- ligand redistribution InCl3(g) + BH3(g) → InHCl2(g) + BH2Cl(g): ωB97X-D3(BJ) reaction entropy at 298 K and 1 bar 22.1 J/(mol K), zero-point contribution to the reaction enthalpy -0.1 kJ/mol
- the gas-phase dissociation C2H5Br⁻ (in loosely held pieces) → C2H5 + Br⁻, parent molecule: bromoethane: ωB97M-V//ωB97X-D3(BJ) (remark: not checked against measurements) dissociation energy at 0 K 0.18 eV